Relaxed structures from a DFT study of C on O's site next to Ge on Al's site in Al2O3 (R-3c)

They can include metastable forms and reference structures, such as a clean host or a free molecule. Learned potentials proposed many of the starting structures, and made any amorphous part.

A periodic cell (Al75CGeO113, charge +1, net moment 2 μB), relaxed in HSE06:
190
Lattice="4.7529 10.9763 -4.3267 7.1293 -9.6043 -4.3267 -11.8822 -1.372 -4.3267" pbc="T T T"
O -0.73 -1.481 -11.9
O 1.642 0.109 -11.899
O -0.921 1.373 -11.905
Al -0.002 0.01 -11.06
Al -0.017 -2.706 -10.593
Al -2.369 1.373 -10.589
Al 2.371 1.366 -10.562
O -4.015 1.253 -9.76
O -1.705 -5.356 -9.706
O -3.85 -4.111 -9.734
O 0.905 -4.048 -9.698
O -1.66 -2.854 -9.733
O 3.102 -2.859 -9.732
O -4.021 -1.263 -9.74
O 0.728 -1.251 -9.736
O 5.479 -1.264 -9.733
O -1.451 0.003 -9.741
O 3.296 -0.005 -9.727
O 0.727 1.264 -9.735
O 5.477 1.26 -9.738
O -1.643 2.858 -9.744
O 3.098 2.855 -9.727
O -3.829 4.113 -9.743
O 0.916 4.122 -9.731
O -1.652 5.379 -9.735
Al -4.768 -5.496 -8.893
Ge -0.051 -5.411 -8.859
Al -2.37 -1.36 -8.897
Al 2.374 -1.368 -8.889
Al 7.128 -1.373 -8.895
Al -4.748 2.73 -8.942
Al 0.001 2.744 -8.893
Al 4.748 2.735 -8.884
Al -2.379 6.861 -8.89
Al -4.756 -8.231 -8.415
Al -2.455 -4.085 -8.41
Al 2.409 -4.093 -8.399
Al -4.738 -0.021 -8.436
Al 0.007 -0.001 -8.417
Al 4.75 -0.004 -8.406
Al 9.504 0.003 -8.421
Al -2.362 4.12 -8.428
Al 2.374 4.118 -8.396
Al -4.755 8.229 -8.411
O -0.941 -9.634 -7.55
O -3.105 -8.345 -7.57
O -5.483 -6.747 -7.575
O -3.309 -5.482 -7.563
O -5.486 -4.225 -7.568
O -0.761 -4.227 -7.571
O 4.035 -4.228 -7.569
O -3.119 -2.62 -7.564
O 1.649 -2.629 -7.563
O 6.403 -2.633 -7.57
O -5.678 -1.37 -7.571
O -0.918 -1.378 -7.575
O 3.832 -1.377 -7.569
O 8.581 -1.366 -7.575
O -3.093 -0.117 -7.582
O 1.65 -0.113 -7.57
O 6.401 -0.113 -7.575
O -5.448 1.465 -7.624
O -0.713 1.48 -7.575
O 4.024 1.482 -7.57
O 8.78 1.483 -7.584
O -3.262 2.729 -7.598
O 1.457 2.745 -7.566
O 6.207 2.742 -7.573
O -5.462 4.008 -7.583
O -0.723 4.004 -7.572
O 4.024 4.004 -7.568
O 8.779 4.004 -7.58
O -7.856 5.594 -7.554
O -3.099 5.595 -7.574
O 1.647 5.603 -7.562
O -5.678 6.857 -7.565
O -0.922 6.863 -7.568
O -3.109 8.114 -7.566
O -0.743 -6.754 -7.513
O 1.451 -5.441 -7.525
Al -7.092 1.32 -6.791
Al -7.13 -6.861 -6.738
Al -2.411 -6.86 -6.703
Al 2.381 -6.861 -6.723
Al -4.766 -2.739 -6.721
Al 0.01 -2.72 -6.709
Al 4.757 -2.743 -6.724
Al 9.491 -2.725 -6.745
Al -2.339 1.347 -6.738
Al 2.376 1.37 -6.73
Al 7.133 1.372 -6.743
Al -4.739 5.492 -6.74
Al -0.001 5.49 -6.728
Al 4.751 5.487 -6.728
Al -2.377 9.584 -6.714
Al 7.119 -1.366 -6.254
Al -9.509 2.726 -6.259
Al -4.634 2.719 -6.343
Al 4.753 2.738 -6.25
Al 2.374 -9.611 -6.248
Al -4.763 -5.479 -6.246
Al -0.005 -5.5 -6.172
Al 4.753 -5.489 -6.249
Al -7.137 -1.384 -6.249
Al -2.381 -1.376 -6.248
Al 2.383 -1.37 -6.245
Al 0.007 2.748 -6.249
Al -2.372 6.855 -6.248
Al 2.376 6.86 -6.243
Al 7.13 6.862 -6.249
O 3.099 -8.122 -5.418
O 0.922 -6.868 -5.396
O 5.673 -6.861 -5.413
O -1.659 -5.594 -5.389
O 3.101 -5.601 -5.411
O 7.86 -5.601 -5.407
O -8.781 -4.004 -5.404
O -4.031 -3.999 -5.404
O 0.719 -4.001 -5.398
O 5.476 -4.006 -5.407
O -6.213 -2.741 -5.403
O -1.456 -2.75 -5.415
O 3.296 -2.746 -5.406
O -8.781 -1.479 -5.405
O -4.03 -1.48 -5.407
O 0.731 -1.484 -5.404
O 5.477 -1.485 -5.408
O -6.406 0.119 -5.409
O -1.64 0.104 -5.412
O 3.104 0.112 -5.408
O -8.559 1.389 -5.384
O -3.808 1.358 -5.427
O 0.923 1.373 -5.406
O 5.676 1.364 -5.416
O -1.645 2.63 -5.413
O 3.108 2.632 -5.402
C -6.393 2.769 -5.436
O -4.026 4.233 -5.416
O 0.73 4.228 -5.402
O 5.479 4.226 -5.413
O -1.454 5.486 -5.407
O 3.3 5.487 -5.399
O 0.728 6.747 -5.402
O 5.481 6.746 -5.404
O 3.104 8.343 -5.404
O 0.919 9.602 -5.413
Al 4.751 -8.233 -4.575
Al -2.387 -4.109 -4.555
Al 2.379 -4.115 -4.562
Al -9.526 -0.012 -4.561
Al -4.751 0.007 -4.575
Al 0.003 -0.001 -4.565
Al 4.753 -0.004 -4.572
Al -2.368 4.113 -4.568
Al 2.376 4.115 -4.572
Al 4.753 8.231 -4.573
Al 2.376 -6.862 -4.081
Al -4.757 -2.739 -4.081
Al -0.003 -2.744 -4.073
Al 4.749 -2.744 -4.083
Al -2.373 1.372 -4.09
Al 2.371 1.367 -4.092
Al 0.002 5.488 -4.083
Al 4.76 5.488 -4.087
Al -7.18 1.308 -4.016
O 4.021 1.248 -3.251
O -5.5 1.282 -3.263
O -3.111 2.858 -3.254
O 1.646 -5.377 -3.245
O -0.924 -4.115 -3.238
O 3.829 -4.116 -3.245
O -3.107 -2.852 -3.244
O 1.647 -2.857 -3.24
O -5.49 -1.25 -3.245
O -0.731 -1.261 -3.245
O 4.022 -1.262 -3.241
O -3.307 0.007 -3.249
O 1.454 -0.002 -3.244
O -0.728 1.26 -3.247
O 1.657 2.854 -3.237
O -0.919 4.114 -3.245
O 3.849 4.111 -3.227
O 1.658 5.375 -3.236
Al -2.38 -1.369 -2.407
Al 2.373 -1.374 -2.402
Al -0.003 2.742 -2.405
Al -0.002 -0.002 -1.925
O 0.92 -1.372 -1.08
O -1.651 -0.112 -1.088
O 0.728 1.485 -1.085

A periodic cell (Al75CGeO113, net moment 1 μB), relaxed in HSE06:
190
Lattice="4.7529 10.9763 -4.3267 7.1293 -9.6043 -4.3267 -11.8822 -1.372 -4.3267" pbc="T T T"
O -0.73 -1.479 -11.899
O 1.64 0.107 -11.899
O -0.926 1.373 -11.901
Al -0.002 0.012 -11.057
Al -0.012 -2.705 -10.592
Al -2.374 1.373 -10.584
Al 2.374 1.376 -10.571
O -4.015 1.256 -9.755
O -1.692 -5.364 -9.715
O -3.841 -4.113 -9.734
O 0.926 -4.027 -9.709
O -1.654 -2.855 -9.737
O 3.112 -2.835 -9.735
O -4.019 -1.264 -9.74
O 5.481 -1.257 -9.733
O 0.728 -1.245 -9.736
O -1.454 0.002 -9.739
O 3.296 0.004 -9.732
O 0.726 1.265 -9.732
O 5.477 1.261 -9.733
O -1.644 2.855 -9.739
O 3.09 2.854 -9.712
O -3.825 4.109 -9.746
O 0.912 4.124 -9.726
O -1.651 5.376 -9.735
Al -4.762 -5.494 -8.892
Ge 0.015 -5.463 -8.922
Al -2.372 -1.367 -8.895
Al 2.377 -1.359 -8.892
Al 7.129 -1.37 -8.895
Al -4.75 2.732 -8.91
Al -0.001 2.745 -8.889
Al 4.748 2.74 -8.887
Al -2.377 6.857 -8.892
Al -4.759 -8.232 -8.413
Al -2.42 -4.103 -8.412
Al 2.419 -4.089 -8.405
Al -4.745 -0.014 -8.428
Al 0.003 0.002 -8.414
Al 4.754 0.002 -8.413
Al 9.504 0.003 -8.421
Al -2.37 4.118 -8.421
Al 2.375 4.119 -8.396
Al -4.753 8.229 -8.416
O -0.939 -9.612 -7.562
O -3.123 -8.347 -7.555
O -5.486 -6.748 -7.573
O -3.309 -5.484 -7.564
O -5.484 -4.228 -7.571
O -0.732 -4.238 -7.594
O 4.043 -4.219 -7.564
O -3.107 -2.631 -7.568
O 1.657 -2.624 -7.565
O 6.407 -2.631 -7.569
O -5.672 -1.386 -7.585
O -0.914 -1.38 -7.576
O 3.836 -1.369 -7.568
O 8.585 -1.369 -7.574
O -3.093 -0.12 -7.581
O 1.65 -0.108 -7.57
O 6.404 -0.112 -7.575
O -5.456 1.462 -7.626
O -0.723 1.482 -7.572
O 4.025 1.483 -7.568
O 8.779 1.482 -7.581
O -3.277 2.743 -7.58
O 1.454 2.747 -7.563
O 6.208 2.743 -7.573
O -5.448 4.037 -7.614
O -0.726 4.006 -7.57
O 4.024 4.005 -7.564
O 8.778 4.003 -7.578
O -7.852 5.595 -7.557
O -3.092 5.607 -7.578
O 1.647 5.602 -7.558
O -5.676 6.866 -7.571
O -0.917 6.864 -7.568
O -3.104 8.122 -7.572
O -0.765 -6.752 -7.48
O 1.473 -5.435 -7.516
Al -7.132 -6.863 -6.734
Al -2.41 -6.861 -6.701
Al 2.375 -6.868 -6.734
Al -4.758 -2.743 -6.726
Al 0.014 -2.734 -6.721
Al 4.76 -2.738 -6.724
Al 9.497 -2.734 -6.741
Al -7.08 1.324 -6.717
Al -2.365 1.361 -6.733
Al 2.377 1.373 -6.726
Al 7.132 1.374 -6.738
Al -4.734 5.502 -6.744
Al 0 5.49 -6.725
Al 4.753 5.488 -6.723
Al -2.379 9.606 -6.73
Al 2.371 -9.606 -6.258
Al -7.141 -1.401 -6.252
Al 7.125 -1.368 -6.252
Al -9.505 2.708 -6.252
Al -4.691 2.768 -6.286
Al -4.762 -5.481 -6.247
Al -0.013 -5.506 -6.207
Al 4.75 -5.487 -6.25
Al -2.378 -1.374 -6.249
Al 2.383 -1.369 -6.247
Al 0.005 2.746 -6.246
Al 4.756 2.741 -6.247
Al -2.367 6.867 -6.25
Al 2.378 6.858 -6.242
Al 7.129 6.855 -6.249
O 3.102 -8.122 -5.414
O 0.923 -6.865 -5.395
O 5.668 -6.86 -5.412
O -1.661 -5.589 -5.382
O 3.105 -5.601 -5.406
O 7.852 -5.602 -5.408
O -8.782 -4.012 -5.406
O -4.028 -4.003 -5.405
O 0.716 -4.004 -5.402
O 5.479 -4.005 -5.406
O -6.21 -2.76 -5.411
O -1.455 -2.752 -5.418
O 3.296 -2.745 -5.407
O -8.791 -1.5 -5.408
O -4.026 -1.485 -5.409
O 0.731 -1.485 -5.406
O 5.479 -1.486 -5.41
O -6.41 0.041 -5.413
O -1.636 0.103 -5.414
O 3.105 0.111 -5.406
O -8.649 1.329 -5.401
O -3.801 1.358 -5.423
O 0.924 1.371 -5.407
O 5.677 1.361 -5.422
O -1.64 2.633 -5.409
O 3.108 2.632 -5.402
C -6.369 2.663 -5.377
O 0.732 4.23 -5.403
O 5.48 4.227 -5.411
O -3.988 4.279 -5.419
O -1.444 5.496 -5.406
O 3.3 5.487 -5.396
O 5.477 6.749 -5.412
O 0.733 6.751 -5.401
O 3.103 8.343 -5.404
O 0.92 9.604 -5.412
Al 4.748 -8.233 -4.573
Al -2.385 -4.11 -4.555
Al 2.375 -4.118 -4.566
Al -9.534 -0.022 -4.563
Al -4.769 0.012 -4.58
Al 0.003 0 -4.567
Al 4.756 0 -4.567
Al -2.36 4.12 -4.569
Al 2.38 4.114 -4.562
Al 4.753 8.227 -4.573
Al 2.375 -6.862 -4.087
Al -4.756 -2.738 -4.086
Al -0.003 -2.747 -4.081
Al 4.75 -2.747 -4.084
Al -7.19 1.367 -4.09
Al -2.381 1.369 -4.094
Al 2.38 1.369 -4.082
Al 0.007 5.49 -4.082
Al 4.765 5.479 -4.076
O -3.109 2.861 -3.254
O 1.647 -5.377 -3.245
O -0.924 -4.114 -3.236
O 3.83 -4.118 -3.246
O -3.105 -2.854 -3.245
O 1.646 -2.859 -3.246
O -5.483 -1.263 -3.24
O -0.732 -1.264 -3.247
O 4.019 -1.269 -3.244
O -3.302 0.001 -3.249
O 1.452 -0.003 -3.245
O 4.027 1.247 -3.248
O -5.494 1.257 -3.246
O -0.733 1.257 -3.249
O 1.643 2.852 -3.249
O -0.918 4.117 -3.245
O 3.844 4.106 -3.22
O 1.655 5.373 -3.237
Al -2.383 -1.37 -2.408
Al 2.368 -1.378 -2.403
Al -0.007 2.739 -2.404
Al -0.008 -0.005 -1.927
O 0.913 -1.377 -1.085
O -1.653 -0.114 -1.086
O 0.707 1.475 -1.08

A periodic cell (Al75CGeO113, charge -1), relaxed in HSE06:
190
Lattice="4.7529 10.9763 -4.3267 7.1293 -9.6043 -4.3267 -11.8822 -1.372 -4.3267" pbc="T T T"
O -0.726 -1.475 -11.898
O 1.653 0.108 -11.888
O -0.931 1.381 -11.889
Al 0 0.009 -11.057
Al 0.003 -2.74 -10.577
Al -2.373 1.375 -10.576
Al 2.377 1.371 -10.582
O -1.657 -5.379 -9.731
O -3.838 -4.099 -9.715
O 0.921 -4.115 -9.735
O -1.644 -2.852 -9.735
O 3.1 -2.848 -9.733
O -4.019 -1.26 -9.736
O 0.727 -1.258 -9.732
O 5.477 -1.258 -9.733
O -1.455 0 -9.736
O 3.299 -0.003 -9.737
O -4.018 1.261 -9.734
O 0.728 1.261 -9.734
O 5.485 1.259 -9.742
O -1.653 2.857 -9.733
O 3.104 2.855 -9.741
O -3.828 4.115 -9.734
O 0.92 4.116 -9.734
O -1.653 5.381 -9.73
Al -4.761 -5.477 -8.88
Al -0.009 -5.494 -8.902
Al -2.372 -1.372 -8.895
Al 2.375 -1.366 -8.89
Al 7.13 -1.375 -8.891
Al -4.751 2.743 -8.891
Al -0.003 2.747 -8.887
Al 4.751 2.741 -8.905
Al -2.376 6.859 -8.887
Al -4.753 -8.22 -8.424
Al -2.378 -4.124 -8.418
Al 2.367 -4.113 -8.412
Al -4.745 0.002 -8.412
Al 0.004 0.006 -8.41
Al 4.755 -0.002 -8.418
Al 9.504 0.002 -8.412
Al -2.377 4.117 -8.411
Al 2.378 4.117 -8.416
Al -4.757 8.24 -8.406
O -0.918 -9.613 -7.564
O -3.103 -8.345 -7.565
O -5.494 -6.745 -7.551
O -0.724 -6.745 -7.563
O -3.3 -5.476 -7.55
O 1.452 -5.485 -7.57
O -5.487 -4.226 -7.565
O -0.728 -4.226 -7.574
O 3.998 -4.212 -7.563
O -3.097 -2.634 -7.57
O 1.643 -2.629 -7.571
O 6.397 -2.627 -7.572
O -5.652 -1.386 -7.575
O -0.919 -1.37 -7.572
O 3.83 -1.363 -7.558
O 8.585 -1.354 -7.564
O -3.101 -0.113 -7.574
O 1.662 -0.113 -7.577
O 6.402 -0.11 -7.573
O -5.467 1.485 -7.569
O -0.738 1.487 -7.584
O 4.035 1.473 -7.595
O 8.778 1.486 -7.571
O -3.291 2.745 -7.568
O 1.45 2.749 -7.585
O 6.218 2.737 -7.58
O -5.457 4.015 -7.578
O -0.738 4.008 -7.581
O 4.042 4.012 -7.604
O 8.772 4.007 -7.571
O -7.844 5.618 -7.572
O -3.105 5.604 -7.572
O 1.65 5.608 -7.586
O -5.668 6.866 -7.567
O -0.925 6.864 -7.574
O -3.105 8.122 -7.574
Al -7.131 -6.862 -6.725
Al -2.379 -6.859 -6.733
Al 2.372 -6.859 -6.732
Al -4.744 -2.752 -6.729
Al -0.004 -2.747 -6.731
Al 4.751 -2.742 -6.73
Al 9.512 -2.738 -6.729
Al -7.126 1.41 -6.718
Al -2.371 1.372 -6.73
Al 2.384 1.392 -6.726
Al 7.137 1.366 -6.73
Al -4.75 5.492 -6.728
Al -0.004 5.492 -6.733
Al 4.749 5.482 -6.731
Al -2.377 9.604 -6.729
Al 2.377 -9.605 -6.251
Al -0.002 -5.491 -6.255
Al -2.381 -1.378 -6.256
Al 7.134 -1.375 -6.252
Al -9.546 2.712 -6.27
Al 4.782 2.746 -6.275
Al 7.127 6.848 -6.25
Al -4.756 -5.494 -6.245
Al 4.747 -5.479 -6.25
Al -7.111 -1.377 -6.239
Al 2.364 -1.366 -6.246
Al -4.743 2.75 -6.249
Al 0.007 2.756 -6.232
Al -2.379 6.862 -6.245
Al 2.374 6.852 -6.244
O 0.885 1.305 -5.495
O 3.152 2.648 -5.516
O 0.709 4.282 -5.471
O 3.105 -8.122 -5.409
O 0.925 -6.863 -5.415
O 5.657 -6.861 -5.414
O -1.649 -5.599 -5.412
O 3.101 -5.597 -5.407
O -8.778 -4.01 -5.406
O -4.029 -4.004 -5.407
O 0.726 -4.009 -5.408
O 5.465 -3.992 -5.398
O -6.207 -2.748 -5.404
O -1.459 -2.75 -5.412
O 3.287 -2.733 -5.4
O -8.779 -1.48 -5.419
O -4.025 -1.488 -5.408
O 0.717 -1.496 -5.411
O 5.48 -1.481 -5.409
O -6.385 0.105 -5.407
O -1.667 0.102 -5.417
O 3.099 0.129 -5.368
O -8.535 1.377 -5.361
O -3.83 1.371 -5.407
O 5.69 1.368 -5.415
O -6.374 2.637 -5.392
O -1.648 2.632 -5.4
O -4.022 4.235 -5.407
O 5.505 4.232 -5.431
O -1.471 5.501 -5.409
O 3.306 5.486 -5.417
O 0.72 6.77 -5.423
O 5.485 6.752 -5.407
O 3.101 8.341 -5.405
O 0.916 9.604 -5.408
O 7.827 -5.571 -5.336
Al 4.753 -8.23 -4.565
Al -2.378 -4.12 -4.565
Al 2.373 -4.117 -4.566
Al -9.513 0.015 -4.58
Al -4.752 -0.003 -4.567
Al -0.03 -0.012 -4.58
Al 4.778 -0.004 -4.566
Al -2.376 4.129 -4.56
Al 2.375 4.089 -4.566
Al 4.75 8.232 -4.563
Al 2.377 -6.861 -4.09
Al -0.003 -2.752 -4.085
Al -4.752 -2.746 -4.085
Al 4.748 -2.746 -4.085
Al -7.129 1.368 -4.079
Al -2.39 1.37 -4.084
Al 0.018 5.476 -4.082
Al 4.766 5.498 -4.089
Ge 2.346 1.413 -3.955
O 1.441 -0.093 -3.261
O 4.107 1.236 -3.25
C 1.627 2.882 -3.269
O 1.645 5.466 -3.253
O 1.649 -5.38 -3.248
O -0.92 -4.118 -3.246
O 3.828 -4.117 -3.241
O -3.105 -2.856 -3.248
O 1.648 -2.872 -3.242
O -5.482 -1.266 -3.245
O -0.738 -1.283 -3.243
O 4.031 -1.267 -3.237
O -3.308 -0.008 -3.246
O -0.774 1.202 -3.235
O -5.48 1.257 -3.241
O -3.119 2.856 -3.247
O -0.98 4.153 -3.237
O 3.928 4.163 -3.238
Al -2.383 -1.379 -2.402
Al 2.388 -1.408 -2.387
Al -0.028 2.739 -2.435
Al -0.017 -0.005 -1.909
O 0.921 -1.381 -1.078
O -1.662 -0.122 -1.073
O 0.694 1.441 -1.023

A periodic cell (Al75CGeO113, charge +1, net moment 2 μB), relaxed in DD-r2SCAN (32.2% exact exchange):
190
Lattice="4.7188 10.8976 -4.2966 7.0782 -9.5354 -4.2966 -11.797 -1.3622 -4.2966" pbc="T T T"
O -0.725 -1.47 -11.818
O 1.63 0.107 -11.816
O -0.913 1.363 -11.823
Al -0.002 0.01 -10.983
Al -0.016 -2.688 -10.52
Al -2.352 1.364 -10.517
Al 2.354 1.356 -10.49
O -3.822 -4.082 -9.666
O -1.647 -2.833 -9.665
O 3.079 -2.839 -9.665
O -3.991 -1.255 -9.673
O 5.44 -1.256 -9.665
O 0.723 -1.243 -9.669
O -1.441 0.003 -9.674
O 3.272 -0.005 -9.66
O -3.985 1.245 -9.693
O 0.723 1.255 -9.668
O 5.438 1.252 -9.67
O -1.63 2.837 -9.677
O 3.077 2.834 -9.661
O -3.801 4.083 -9.677
O 0.909 4.092 -9.664
O -1.64 5.341 -9.668
O -1.687 -5.318 -9.637
O 0.894 -4.022 -9.629
Al -4.713 2.711 -8.88
Al -4.734 -5.456 -8.831
Ge -0.053 -5.368 -8.791
Al -2.353 -1.35 -8.835
Al 2.357 -1.358 -8.827
Al 7.077 -1.364 -8.833
Al 0.001 2.724 -8.831
Al 4.714 2.715 -8.821
Al -2.361 6.812 -8.828
Al -4.722 -8.172 -8.357
Al -2.438 -4.055 -8.353
Al -4.704 -0.021 -8.379
Al 0.007 -0.001 -8.36
Al 9.436 0.003 -8.364
Al -2.344 4.09 -8.371
Al -4.721 8.17 -8.353
Al 2.391 -4.063 -8.343
Al 4.716 -0.004 -8.349
Al 2.357 4.089 -8.339
O -5.409 1.453 -7.572
O -0.934 -9.566 -7.497
O -3.083 -8.284 -7.518
O -5.443 -6.699 -7.523
O -0.738 -6.703 -7.465
O -3.284 -5.443 -7.511
O 1.438 -5.401 -7.475
O -5.447 -4.194 -7.516
O -0.755 -4.195 -7.519
O 4.005 -4.197 -7.517
O -3.097 -2.602 -7.512
O 1.636 -2.612 -7.511
O 6.357 -2.615 -7.517
O -5.636 -1.36 -7.519
O -0.911 -1.368 -7.523
O 3.805 -1.367 -7.517
O 8.521 -1.357 -7.523
O -3.071 -0.115 -7.53
O 1.638 -0.112 -7.518
O 6.355 -0.112 -7.523
O -0.707 1.469 -7.523
O 3.995 1.47 -7.518
O 8.717 1.472 -7.532
O -3.236 2.709 -7.546
O 1.448 2.726 -7.514
O 6.163 2.722 -7.521
O -5.421 3.979 -7.533
O -0.718 3.976 -7.52
O 3.995 3.976 -7.516
O 8.716 3.976 -7.528
O -7.799 5.552 -7.502
O -3.076 5.554 -7.521
O 1.635 5.562 -7.51
O -5.636 6.807 -7.513
O -0.915 6.814 -7.516
O -3.087 8.056 -7.514
Al -7.079 -6.812 -6.691
Al -2.392 -6.811 -6.657
Al 2.363 -6.811 -6.676
Al -4.732 -2.72 -6.673
Al 0.009 -2.701 -6.662
Al 4.723 -2.724 -6.677
Al 9.424 -2.706 -6.697
Al -7.041 1.31 -6.744
Al -2.322 1.338 -6.691
Al 2.359 1.36 -6.683
Al 7.082 1.362 -6.696
Al 4.717 5.448 -6.681
Al -4.705 5.451 -6.694
Al -0.001 5.45 -6.68
Al -2.36 9.515 -6.666
Al -4.598 2.698 -6.303
Al 2.357 -9.542 -6.206
Al -4.728 -5.44 -6.203
Al 4.719 -5.45 -6.207
Al -7.085 -1.374 -6.207
Al -2.364 -1.366 -6.206
Al 2.366 -1.36 -6.203
Al 7.068 -1.357 -6.211
Al -9.44 2.707 -6.215
Al 0.007 2.728 -6.206
Al 4.719 2.718 -6.208
Al -2.355 6.805 -6.206
Al 2.359 6.811 -6.2
Al 7.079 6.812 -6.207
Al -0.004 -5.46 -6.128
O 3.077 -8.064 -5.381
O 0.915 -6.819 -5.359
O 5.632 -6.812 -5.376
O -1.647 -5.553 -5.352
O 3.078 -5.56 -5.374
O 7.804 -5.56 -5.37
O -8.717 -3.976 -5.367
O -4.002 -3.971 -5.366
O 0.714 -3.972 -5.36
O 5.437 -3.978 -5.37
O -6.169 -2.721 -5.365
O -1.447 -2.729 -5.377
O 3.272 -2.726 -5.369
O -8.717 -1.468 -5.368
O -4 -1.469 -5.369
O 0.726 -1.473 -5.367
O 5.439 -1.474 -5.371
O -6.36 0.118 -5.372
O -1.627 0.102 -5.375
O 3.082 0.11 -5.371
O -3.782 1.348 -5.391
O 0.916 1.363 -5.368
O 5.634 1.354 -5.379
O -1.632 2.611 -5.376
O 3.086 2.614 -5.365
C -6.346 2.757 -5.398
O -3.997 4.201 -5.38
O 0.726 4.197 -5.365
O 5.44 4.194 -5.376
O -1.444 5.446 -5.37
O 3.276 5.448 -5.362
O 0.724 6.699 -5.365
O 5.442 6.699 -5.367
O 3.082 8.282 -5.367
O 0.912 9.533 -5.376
O -8.497 1.379 -5.346
Al 4.717 -8.174 -4.543
Al -2.37 -4.079 -4.523
Al 2.362 -4.085 -4.529
Al -9.457 -0.011 -4.53
Al -4.717 0.007 -4.543
Al 0.003 -0.001 -4.533
Al 4.719 -0.005 -4.54
Al -2.351 4.083 -4.536
Al 2.361 4.086 -4.539
Al 4.719 8.172 -4.541
Al 2.36 -6.813 -4.054
Al -4.723 -2.719 -4.053
Al 4.715 -2.724 -4.056
Al -2.356 1.362 -4.063
Al 2.354 1.357 -4.064
Al 0.003 5.448 -4.056
Al 4.726 5.448 -4.06
Al -0.003 -2.724 -4.046
Al -7.13 1.296 -3.988
O 1.634 -5.339 -3.223
O -0.917 -4.085 -3.216
O 3.803 -4.087 -3.223
O -3.085 -2.831 -3.221
O 1.635 -2.836 -3.218
O -0.727 -1.252 -3.223
O 3.993 -1.254 -3.219
O -5.451 -1.242 -3.223
O -3.283 0.007 -3.227
O 1.444 -0.002 -3.222
O 3.992 1.239 -3.229
O -5.462 1.274 -3.24
O -0.723 1.251 -3.225
O -3.09 2.837 -3.232
O 1.646 2.832 -3.215
O -0.912 4.084 -3.223
O 3.823 4.081 -3.206
O 1.646 5.336 -3.213
Al -2.363 -1.359 -2.39
Al 2.356 -1.364 -2.385
Al -0.003 2.722 -2.388
Al -0.002 -0.002 -1.913
O 0.912 -1.363 -1.073
O -1.639 -0.11 -1.081
O 0.723 1.474 -1.078
